DFT results

formula  space group  case  method  remark  electron affinity [eV]
AlBP₂  Pmn2₁  (100) surface plane, 5.2 Å film  HSE06 hybrid DFT  -  4.68
GaAl4N2As3  R3m  (11-20) surface, 7.3 Å film  r2SCAN+rVV10+SOC  doubtful: the cells may differ in a second way, such as a distortion that only some of them made, so their differences needn't come from the stated change  3.55